DFT results

crystal	case	functional	remark	result
Si(100)-(2×1):Cl with Cl–Si–Si–Cl dimers	surface Si atom (bonded to Cl and 2 Si, and to C of the adsorbate; 1.8 Å below the adsorbate-free surface's top heavy atom) beside reacted benzaldehyde (inserted into a surface Si-Si bond), at a coverage of 0.85/nm²	r²SCAN+rVV10	other products may be lower	Si-Cl bond distance 2.04 Å; shortest Si-Si bond distance 2.34 Å; largest bond length d(Si–Si) 2.37 Å; surface–adsorbate Si–C bond length 1.90 Å
bare RuAl(110) surface	Si atom (in ClSi; bonded to Cl, and to 2 Ru of the surface) of reacted SiH2Cl2 (split into ClSi (on Ru), 2 × H (on Ru) and Cl (on Al and Ru)), at a coverage of 1.00/nm²	r²SCAN+rVV10	other products may be lower	Si-Cl bond distance 2.04 Å; interatomic distance of the Si-Ru bond (adsorbate to substrate) 2.25 Å; Δz above the uppermost heavy atom of the adsorbate-free surface 1.8 Å